HSE06 run on Ba4AlIn3Sn4H4 (space group P3m1) finished: mixing energy relative to BaInSnH and BaAlSnH in the P3m1 structure = 0.809 meV atom⁻¹
PBEsol run on Ba4Al3InSn4H4 (space group P3m1) finished: mixing energy relative to BaInSnH and BaAlSnH in the P3m1 structure = 1.429 meV atom⁻¹
MACE-MPA-0 (machine-learned potential) run on Ba2AlInSn2H2 (space group Pm) finished: mixing energy relative to BaInSnH and BaAlSnH in the P3m1 structure = -2.803 meV atom⁻¹